TiVMoCo [F-43m, no. 216]
functional: DFT-r2SCAN
density of states within about 0.2 eV of the Fermi energy: 0.616 states/eV per atom

ZnWO4 [P2/c, no. 13], Ge_{W}, 1 in every 4 substituted
functional: DFT-HSE06
remark: doubtful
calculated largest energy gap near the Fermi level: 2.151 eV

Nb3CN2 [P-6m2, no. 187], P_{N} (site 2 of 3), 1 in every 16 substituted
functional: DFT-PBEsol
substitutional energy: 2.75 eV

body-centered tetragonal Ga (110) surface, 14.0 Å slab
functional: r2SCAN+rVV10
remark: doubtful
density of states within about 0.2 eV of the Fermi energy: 0.399 states/eV per atom

LaCrOSe2 [C2/m], (010) surface, 3.9 Å film
functional: DFT-r2SCAN
calculated band-gap energy: 0.00 eV

V2Mo [I4/mmm, no. 139]
functional: DFT-PBEsol
density of states within about 0.2 eV of the Fermi energy: 1.149 states/eV per atom
avg. Fermi velocity v_F: 4.148 10⁵ m/s

InGaAl2Sb4 [I-4, no. 82], Tl_{In}, 1 in every 5 substituted
functional: DFT-HSE06
calculated largest energy gap near the Fermi level: 1.255 eV
calculated E_LUMO − E_HOMO: 1.255 eV

PdSi7O16 [P1, no. 1], pair in the far arrangement
functional: DFT-r2SCAN
net spin magnetization integrated over the cell: 4 μB
largest single-site spin moment (m_max): 0.775 μB